r²SCAN0 predicts that trigonal CdCl6CsY (P312) (in the CsScCdCl6 lattice) has a theoretical smallest direct gap of 6.865 eV.
hybrid DFT (HSE06) predicts that trigonal BaO6RuTi (P-31c) has a net magnetic moment μ of 0.22 μB/atom.
MS-B86bl gives orthorhombic F4MgPb (Cmcm) (in the BaMgF4 lattice) a theoretical bandgap energy of 5.35 eV.
PET-OMat-S (machine-learned potential) gives hexagonal Co2Sn3Zr3 (P-62m) a cell volume per atom of 19.3 A^3/atom.